First-principles data

silicon (100) surface in the 2×1 reconstruction with one hydrogen atom at each end of every dimer, etch step (*Si)2(*SiH)SiF + HF(g) + H2O(g) → (*Si)(*SiH)SiF2 + *SiH + H2O(g) (HF breaking the Si-Si back bond, with H2O as the proton's relay; doped with P; P in place of a subsurface Si, two bonds from the site), 1.18 nm² slab model | r2SCAN+rVV10 (remark: this method missed its lab check on barriers; for very heavy doping, and the dopant's effect is uncertain by about 0.1 eV) | reverse activation energy relative to the adsorbed products 0.97 eV
low-quartz SiO2 (0001) surface covered with geminal silanols at 9.7 OH groups per nm², etch step (*O)SiF3 + HCl(g) + NH3(g) → *OH + NH3(g) + SiClF3(g) (HCl breaking the last Si-O back bond, with NH3 as the proton's relay; once the site has reacted with 1 HF), 1.44 nm² slab model | rev-vdW-DF2//r2SCAN+rVV10 (remark: r2SCAN+rVV10 missed its lab check on barriers; a barrierless path may exist; a higher saddle may lie on the way; the saddle covers only a later part of the step; the saddle covers only part of the step) | reverse activation energy relative to the adsorbed products 0.54 eV